Computed values

We ran LAK on r²SCAN geometries on an O atom (bonded to 1 In, 1 Ga and 2 Zn; 3.17 Å from the defect) at an O vacancy (charge +2; the missing O was bonded to 2 In, 1 Ga and 1 Zn; nearest metals Zn at 2.5 Å, In at 2.5 Å, Ga at 2.7 Å, In at 2.8 Å and Zn at 3.1 Å) in amorphous InGaZnO4 (remark: such values missed their lab check; a learned potential made the glass) and found that its quadrupole coupling C_Q of ¹⁷O is 3.23 MHz.